{"compound": "monoclinic HfZrTa2Se8", "space_group": "Cm", "system": "point defect Sb_Se (site 6 of 8), 1 in 16", "method": "r2SCAN+rVV10", "unit cell dimension a [Å]": 25.76, "lattice constant b [Å]": 3.614, "lattice parameter c [Å]": 6.297, "average nearest-neighbor distance at the 3-coordinate dopant site [Å]": 2.828, "volume change per atom [%]": 0.821}